At the SevenNet-0 (machine-learned potential) level, orthorhombic MgZrNi2 in Amm2 shows a B0 of 117 GPa. At the MACE-MPA-0 (machine-learned potential) level, hexagonal Cr2MoVN4 in P-6m2 shows a B0 of 308 GPa. According to PBEsol, tetragonal Ti4MoWCr6 in I4/mmm has a B0 of 206 GPa. At the r2SCAN level, orthorhombic Sr3SiS in Imma shows a B0 of 34 GPa.